Simulation summary

Cl-covered Si(111), reaction SiH3(g) + Cl* → SiH3Cl(g) (abstraction by a radical) at a surface Si atom, 1.15 nm² cell by r2SCAN+rVV10 (remark: this method missed its lab check on barriers; a barrierless path may exist) -> activation energy from the adsorbed state 0.13 eV, ΔETS (vs. separated reactants) -0.02 eV, backward activation energy from the adsorbed product complex 0.79 eV, overall barrier Eb (biggest climb from any state to a downstream state, up to and including desorption) 0.30 eV
SiHFClBr → SiHFBr + Cl (gas phase) by PBE0-D3(BJ)//ωB97X-D3(BJ) (remark: not checked against measurements) -> bond dissociation energy (BDE) at 0 K 4.70 eV
gas-phase dissociative electron attachment e⁻ + SiHMeCl → SiMeCl⁻ + H by ωB97M-V//ωB97X-D3(BJ) (remark: not checked against measurements) -> thermochemical threshold at 0 K 1.57 eV
monoclinic HfO2 [P21/c, No. 14], nitrogen-magnesium pair (N_O–Mg_Hf), charge +2, at a 3-fold site of O, C1 symmetry, atom: the defect's N, with 2 O, 1 Mg and 1 Hf as neighbours by r2SCAN meta-GGA -> highest single-atom vibrational wavenumber with all other atoms frozen 910 1/cm, single-atom vibrational frequency along the axis of intermediate stiffness with all other atoms frozen 698 1/cm, Einstein-oscillator wavenumber ν̃_E for one atom vibrating along its axis of smallest force constant in an otherwise rigid lattice 366 1/cm
the gas-phase reaction CH3CH(OH)CH2NCH2 → CH3C(CH2)OH + CH2NH by r2SCAN+rVV10//PBE0-D3(BJ) (remark: not checked against measurements) -> ΔH_rxn at 298 K 66.4 kJ/mol
gas-phase dissociative electron attachment e⁻ + SnMeCl → SnMe + Cl⁻ by PBE0-D3(BJ)//ωB97X-D3(BJ) (remark: not checked against measurements) -> thermochemical threshold at 0 K 0.46 eV
β-Si3N4 [P63/m, No. 176], magnesium substituting for silicon, charge -1, spin 1/2, about Cs symmetry, nucleus: Si with 4 N at 1.73 Å, 4.17 Å from the atom with the most spin, mean of 2 alike by HSE06 hybrid DFT (remark: the isotropic part lacks core polarization) -> isotropic ²⁹Si hyperfine parameter A_iso 0.97 MHz, ²⁹Si dipolar hyperfine coupling T (A∥ = a_iso + 2T) -0.23 MHz
supported Ir_3 cluster on bare NiAl(110), lowest-energy structure found, unreacted with the surface by RPBE (remark: the same calculation in r2SCAN+rVV10 missed its lab check) -> Eb/n relative to isolated adatoms (positive = attractive) 0.44 eV, ΔE for detaching one adatom to infinite separation on the surface 0.90 eV, E/atom above the bulk metal 1.14 eV, binding energy per atom relative to free atoms (positive = bound) 5.39 eV
bond cleavage in MoO2(NH2)Br2* yielding MoO2(NH)Br2* and H* on the Mo/N-terminated (001) facet of β-phase Mo2N by r2SCAN+rVV10//rev-vdW-DF2 (remark: the same calculation in rev-vdW-DF2 missed its lab check) -> intrinsic activation energy of the surface step, from the adsorbed reactant 1.80 eV
amorphous In-Zn oxide (In:Zn = 1:1), O atom (bonded to 3 In and 1 Zn; 3.45 Å from the defect) at an O vacancy (charge +2; the missing O was bonded to 1 In and 3 Zn; nearest metals Zn at 2.0 Å, Zn at 2.2 Å, Zn at 2.5 Å, In at 2.6 Å and Zn at 3.4 Å) by r2SCAN meta-GGA (remark: such values missed their lab check; a learned potential made the glass) -> electric quadrupole coupling constant C_Q of the O-17 nucleus -1.79 MHz, η (EFG) 0.64
the gas-phase reaction cyclo[CH(CH3)CH2CH2CH2CH2CH2] → cyclo[C(CH3)CH2CH2CH2CH2CH2] + H by a collision-limit estimate on ωB97M(2)//PBE0-D3(BJ) with Lindemann falloff (remark: not checked against measurements) -> log10 of the upper-bound first-order rate constant (s⁻¹) at 300 °C under 100 Pa of N2 -19.8
the reaction SiFI2* → SiI2* + F* on Si-terminated TaSi2(10-12) by harmonic transition-state theory on r2SCAN+rVV10//rev-vdW-DF2 (remark: the same calculation in rev-vdW-DF2 missed its lab check on barriers) -> log10 of the forward rate constant in s⁻¹ at 200 °C 6.2, log10 of the forward rate constant in s⁻¹ at 300 °C 7.3, log10 of the forward rate constant in s⁻¹ at 400 °C 8.1, log10 of the reverse rate coefficient in s⁻¹ per surface site at 300 °C, for unit coverages of the reacting species 9.5
cubic diamond (C), substitutional copper impurity, q = -1, S = 2/2, without phonon–carrier scattering, n_def = 1×10²⁰ cm⁻³ by PBEsol (partly with r2SCAN force constants) + T-matrix and Boltzmann transport (remark: the same calculation in r2SCAN missed its lab check on dopants that give free carriers; leaves out scattering by the defect's spin or reorientation; rough, as its spin state depends on the k-points) -> phonon thermal conductivity at 200 K 619 W m-1 K-1, phonon thermal conductivity at 400 K 382 W m-1 K-1, phonon thermal conductivity at 600 K 354 W m-1 K-1
gas-phase dissociative ionization e⁻ + AcOEt → OAc⁺ (rearranged) + C2H5 + 2 e⁻, parent molecule: ethyl acetate by B2GP-PLYP-D3(BJ)//ωB97X-D3(BJ) (remark: this method's mean absolute error is over its lab check's limit) -> thermochemical threshold at 0 K 11.29 eV
fragmentation of gaseous NbBr3⁺ to NbBr2⁺ and a neutral Br atom by ωB97M-V//ωB97X-D3(BJ) (remark: not checked against measurements) -> energy of dissociation at 0 K 3.60 eV
amorphous form of InGaZnO4, O atom (bonded to 2 Ga and 1 Zn; 1.86 Å from the defect) at interstitial H (charge +1; as a hydroxyl; nearest metals Ga at 2.4 Å, In at 2.6 Å, Ga at 2.8 Å, Ga at 2.9 Å and Zn at 3.0 Å) by r2SCAN meta-GGA (remark: such values missed their lab check; a learned potential made the glass; includes a lasting rearrangement of the glass) -> electric quadrupole coupling constant C_Q of the O-17 nucleus 3.40 MHz, η (EFG) 0.60
bare Ru(0001), C atom (bonded to 3 C and Ru; one of 2 alike) of intact adsorbed Ru(EtCp)2, coverage 0.99 per nm² by r2SCAN ΔSCF on r2SCAN+rVV10 geometries (remark: not checked against measurements; at best metastable, as a reacted form is lower) -> initial-state part of the C 1s shift (relative to C bonded to 3 C and Ru in gaseous Ru(EtCp)2, after adding the adsorbate-free surface's work function) 2.06 eV
polar orthorhombic (Pca21) Hf0.5Zr0.5O2 with Dy on 18.8% of the cation sites and compensating vacancies on 4.69% of the O sites, stress-free, one quasi-random Hf13Zr13Dy6O61 cell by r2SCAN meta-GGA (remark: not checked against measurements; the polar phase is strongly distorted; a more distorted form of the stress-free polar phase is lower) -> cell length a 5.259 Å, lattice constant b 5.142 Å, unit-cell edge c 5.153 Å
gas-phase dissociative ionization e⁻ + PdH(acac) → Pd(acac)⁺ + H + 2 e⁻, acac: acetylacetonato by B2GP-PLYP-D3(BJ)//ωB97X-D3(BJ) (remark: not checked against measurements) -> thermochemical threshold at 0 K 9.74 eV
the reaction Ta((CH3)3CN)* → Ta* + (CH3)3CN* on Al-terminated Al3Ta(110) by rev-vdW-DF2 (remark: this method puts whole depositions too far uphill) -> reaction energy relative to isolated adsorbed species, without coadsorbate interactions 0.73 eV
clean tungsten (110) surface, reaction MoCl5 → MoCl4* + Cl* at a full inhibitor layer of 3-hexyne (bound by hexyne → C6H9* + ½ H2; 3.4 per nm²), 1.48 nm² surface unit cell by optB88-vdW//r2SCAN+rVV10 (remark: not checked against measurements; the inhibitors move aside, over an unknown barrier) -> ΔE, separated reactants → adsorbed products 0.27 eV
hydroxylated ZnO (wurtzite) (0001), 5.6 bridging OH/nm^2, reaction O-H* + SiH3(NiPr2) → O-SiH3* + HNiPr2 (first ligand exchange), surface cell area 1.08 nm² by transition-state theory on HSE06-D3(BJ)//r2SCAN+rVV10 (remark: r2SCAN+rVV10 missed its lab check on barriers; a barrierless path may exist; other bonds change too; the polar slab has an unscreened field; the products lie above the transition state) -> log10 of the rate constant in s⁻¹ from the adsorbed state at 100 °C 9.0, log10 of the rate constant in s⁻¹ from the adsorbed state at 200 °C 9.8, log10 of the rate constant in s⁻¹ from the adsorbed state at 300 °C 10.3, log10 of the rate constant in s⁻¹ from the adsorbed state at 400 °C 10.7
amorphous SiO2 with 4.1 OH per nm², reaction O-H* + CoCp(CO)2 → O-Co(CO)2* + CpH (CoCp(CO)2 = dicarbonyl(cyclopentadienyl)cobalt), 1.45 nm² cell by r2SCAN+rVV10 (remark: not checked against measurements; one patch of a glass that a learned potential made; other bonds change too; the slab has a lower form) -> ΔE, separated reactants → adsorbed products 0.50 eV, ΔE_rxn (separated reactants → separated products) 1.09 eV, ΔE_des (gaseous product) 0.59 eV
N at the coincidence interface of Mo(110) with Ta-terminated WC-type TaN(0001), one solute atom per 1.05 nm², matched at 15:14 surface cells, rotated by 0.4°, TaN strained by 1.4% and -0.7% by DFT (PBEsol) (remark: the same calculation in r2SCAN missed its lab check; an idealized interface, with no sites tried inside the TaN) -> effect of solute on work of separation, per solute atom, Rice-Wang (positive = cohesion-enhancing, negative = embrittling), TaN-side fracture surface carrying the solute -0.87 eV